Calculated properties

As measured, the (10-10) surface of ZnO (P63mc) has an electron affinity of 4.6 eV (single crystal, (10-10) face, sputtered and annealed, extrapolated to time zero after annealing, ARUPS). a B4 ZnO(10-10) slab (slab thickness = 14.2 Å) was studied in PBE+D3, where its CBM depth below vacuum equals 4.98 eV. In experiments on InP (zincblende, F-43m), the electron affinity is 4.35 eV (300 K). Within vdW-DF-cx, the (11-20) surface of wurtzite InP (P63mc) (8.4 Å film) is found to have a CBM depth below vacuum of 3.77 eV.